Calculated properties

## amorphous InGaZnO4 of low density (5.24 g/cm³), O atom (bonded to 1 In, 1 Ga and 1 Zn; 2.76 Å from the defect) at an O vacancy holding one H (charge +1; as H on metal; the missing O was bonded to 1 In, 1 Ga and 1 Zn; nearest metals Ga at 1.6 Å, Zn at 2.1 Å, In at 2.5 Å, Zn at 3.0 Å and In at 3.6 Å)
r²SCAN results
remark: such values missed their lab check; a learned potential made the glass
¹⁷O quadrupole coupling constant (C_Q): 5.27 MHz
asymmetry parameter η of the electric field gradient tensor: 0.58